Ag3Au5Al6 in Amm2 by mBEEF (remark: doubtful: it includes the strain energy of another functional's geometry) -> alloy formation enthalpy from the I4/mmm parent compounds Au4Al3 and Ag4Al3 -21.70 meV/atom